We ran SevenNet-0 (machine-learned potential) on LaZnGa2 (P4/mmm) and found that its frequency of the lowest Γ-point optical mode (negative values denote imaginary frequencies) is -63.79 cm^-1.
We ran PET-OMat-S (machine-learned potential) on Al1 As2 Ga2 N1 (I-4m2) and found that its frequency of the lowest Γ-point optical mode (negative values denote imaginary frequencies) is 76.52 cm^-1.
We ran rVV10 on InGaS2 (R3m) and found that its frequency of the lowest Γ-point optical mode (negative values denote imaginary frequencies) is 22.56 cm^-1.
We ran DFT-PBEsol on zinc-blende SiGe (F-43m) (under uniaxial strain of +1.5% in the [110] direction) and found that its frequency of the lowest Γ-point optical mode (negative values denote imaginary frequencies) is 399.5 cm^-1, its average lattice thermal conductivity at 300 K is 107.2 W/m-K and its direction-averaged lattice contribution to the thermal conductivity at 300 K with every element isotopically pure is 148.9 W/m-K.
We ran DFT-PBEsol on Ba1 La1 (P-3m1) and found that its frequency of the lowest Γ-point optical mode (negative values denote imaginary frequencies) is 21.87 cm^-1.
We ran DFT (r2SCAN) on B1 Br1 Mg2 N2 (C2/c) (under 8 GPa pressure) and found that its frequency of the lowest Γ-point optical mode (negative values denote imaginary frequencies) is 71.09 cm^-1, its average high-frequency dielectric constant is 3.684 and its isotropically averaged refractive index n(λ → ∞) is 1.919.
When Mg2Hg3Zn3Se8 (P3m1) is calculated with DFT (r2SCAN), the frequency of the lowest Γ-point optical mode (negative values denote imaginary frequencies) is 14.73 cm^-1 and the 300 K lattice thermal conductivity (LTC) transverse to the c axis is 1.562 W/m-K.
When SrCaNBr (R-3m) (on the lattice of SrCaNI) is calculated with DFT-PBEsol, the frequency of the lowest Γ-point optical mode (negative values denote imaginary frequencies) is 35.78 cm^-1.